Experimentally, TiZnO3 (R-3) has a band gap of 3.1 eV. With DD-r2SCANH with spin-orbit coupling, we obtain for ecandrewsite (TiZnO3) a computed electronic band gap of 5.4 eV.